Simulation summary

Q: What does DFT-HSE06 give for Sc2Se3O9 in P6_3/m?
A: The calculated minimum direct band gap is 5.91 eV.

Q: What does DFT-HSE06 give for CdNa3OF3 in P4/mmm?
A: The calculated minimum direct band gap is 4.24 eV and the bandgap calculated with spin–orbit coupling (SOC) is 2.13 eV.

Q: What does DFT-HSE06 give for CuAu-ordered GaSb0.5As0.5 in P-4m2?
A: The calculated minimum direct band gap is 0.66 eV.
In the lab, GaSb0.5As0.5 (alloy, F-43m) shows a band gap of 0.81 eV.

Q: What does DFT-HSE06 give for MnLiO2 in I-42d?
A: The calculated minimum direct band gap is 2.54 eV, the density is 3.87 g/cm³ and the decomposition energy (negative if stable) is 210 meV per atom.
Experiment gives MnLiO2 (orthorhombic, Pmmn) a density of 4.2 g/cm³.

Task: estimate the DFT-r2SCAN result for FeRuO4 in I41md.
Answer: calculated minimum direct band gap 0.11 eV

Q: What does DFT-HSE06 give for Sr2NbMoO6 in P4/mcc?
A: The calculated minimum direct band gap is 1.33 eV.

Q: What does r2SCAN+U give for ScFeZn2O5 in Pc?
A: The calculated minimum direct band gap is 2.72 eV.

Task: estimate the DFT-r2SCAN result for Ta3YN6 in Ia-3.
Answer: calculated minimum direct band gap 0.57 eV

Q: What does HSE06+D3 give for Au2O3Se3S in P1?
A: The calculated minimum direct band gap is 0.85 eV and the density is 6.94 g/cm³.

Task: estimate the r2SCAN+U+rVV10 result for FeI3 in Fd-3m.
Answer: calculated minimum direct band gap 0.51 eV

Q: What does DFT-HSE06 give for MoFeBiPbO6F in Cc?
A: The calculated minimum direct band gap is 1.96 eV.

Task: estimate the DFT-r2SCAN result for ordered Sn0.125Ge0.875P2 in Pm.
Answer: calculated minimum direct band gap 1.30 eV